{"formula": "bare W(110)", "case": "reaction Mo(CO)6 → Mo(CO)5* + CO* at a full inhibitor layer of ethanethiol (bound by EtSH → C2H5S* + ½ H2; 6.1 per nm²), less one molecule per cell,, 1.48 nm² cell, gas at 10 Pa", "xc": "transition-state theory on r2SCAN+rVV10", "remark": "not checked against measurements; from a constrained structure, not a true saddle; the inhibitors move aside, over an unknown barrier; the top may be a constrained point on the way into the layer; with estimated vibrations", "Arrhenius activation energy of the reaction from the adsorbed state (250 °C) [eV]": 0.25, "log10 of the prefactor of the reaction from the adsorbed state in s⁻¹ (250 °C)": 12.1, "log10 of the rate constant of the reaction from the adsorbed state in s⁻¹ (250 °C)": 9.7, "log10 of the reaction probability per collision (250 °C)": -3.2}